{"formula": "Co8O23Sr8", "sg": "I4mm", "xc": "HSE06", "sizes of the largest moments within atomic spheres (Co) [μB]": 3.01, "sizes of the largest moments within atomic spheres (O) [μB]": 0.32}
{"formula": "Au2ZnSb", "sg": "R-3m", "xc": "r²SCAN", "plasma frequency [eV]": 8.05, "rms Fermi velocity [×10⁵ m/s]": 11.2, "resistivity times mean free path [×10⁻¹⁶ Ω m²]": 8.83, "lowest plasma frequency [eV]": 7.58, "highest plasma frequency [eV]": 8.91, "resistivity times mean free path along best axis [×10⁻¹⁶ Ω m²]": 7.36}
{"formula": "Co3B7O13I", "sg": "R3c", "xc": "r2SCAN+U", "largest spin moment within a sphere [μB]": 2.58, "mean spin splitting in the top 1 eV of filled states [eV]": 0.017, "mean spin splitting in the bottom 1 eV of empty states [eV]": 0.012, "best other order less best altermagnet [meV per magnetic atom]": 2.6}
{"formula": "SrMgF4", "sg": "P21/c", "xc": "r²SCAN", "remark": "elastically unstable", "elastic constant (C11) [GPa]": 101, "elastic constant (C12) [GPa]": 40.0, "elastic constant (C13) [GPa]": 44.9, "elastic constant (C22) [GPa]": 128, "elastic constant (C23) [GPa]": 70.8, "elastic constant (C33) [GPa]": 138}
{"formula": "Sr2YRh4Sb3", "sg": "P-4m2", "xc": "r²SCAN", "interband ε2 (3 eV)": 12, "interband ε2 (5 eV)": 6.5}
{"formula": "Al2O6W", "sg": "P-31m", "xc": "r²SCAN", "mean Bader charge (Al) [e]": 2.59, "mean Bader charge (W) [e]": 3.23, "mean Bader charge (O) [e]": -1.40}
{"formula": "Cu4ScVZn2", "sg": "P4/mmm", "xc": "r²SCAN", "states at the Fermi level [per eV per atom]": 0.29}
{"formula": "Al6MnRu5", "sg": "Cmmm", "xc": "r²SCAN", "plasma frequency [eV]": 4.62, "rms Fermi velocity [×10⁵ m/s]": 5.23, "resistivity times mean free path [×10⁻¹⁶ Ω m²]": 12.9, "lowest plasma frequency [eV]": 3.62, "highest plasma frequency [eV]": 5.76, "resistivity times mean free path along best axis [×10⁻¹⁶ Ω m²]": 8.71}
{"formula": "Y2Au6Al3", "sg": "R-3c", "xc": "r²SCAN", "colour CIELAB (L*)": 77, "colour CIELAB (a*)": 5, "colour CIELAB (b*)": 5, "colour CIELAB (C*)": 8}
{"formula": "Ta6Mo5Au", "sg": "Immm", "xc": "r²SCAN", "reflectance (450 nm) [%]": 56, "reflectance (550 nm) [%]": 60, "reflectance (633 nm) [%]": 61, "reflectance (650 nm) [%]": 61}
{"formula": "CdCl6SrTl2", "sg": "R-3", "xc": "HSE06", "theoretical least direct gap [eV]": 5.24, "theoretical band gap with spin-orbit coupling [eV]": 4.93, "theoretical least direct gap with spin-orbit coupling [eV]": 4.94}
{"formula": "Pt9SnTi2", "sg": "P4/mmm", "xc": "r²SCAN", "colour CIELAB (L*)": 83, "colour CIELAB (a*)": -2, "colour CIELAB (b*)": -2, "colour CIELAB (C*)": 2}
{"formula": "Br6KV2", "sg": "C2/m", "xc": "r2SCAN+U+rVV10", "bulk modulus [GPa]": 20}
{"formula": "F6InPd", "sg": "P-1", "xc": "r²SCAN", "gap slope with pressure [meV/GPa]": 21.0, "theoretical gap slope with log volume [eV]": -0.64, "theoretical least direct gap slope with log volume [eV]": -0.64, "log moment slope with log volume": -0.11, "hydrostatic bulk modulus [GPa]": 30.4}
{"formula": "C15H12N4", "sg": "P-1", "xc": "r2SCAN+rVV10", "elastic constant (C45) [GPa]": -0.6, "elastic constant (C46) [GPa]": -2.0, "elastic constant (C56) [GPa]": 1.0}
{"formula": "Ag2F8Mn", "sg": "P-3m1", "xc": "r2SCAN+U", "mean electron mass [electron masses]": 1.10}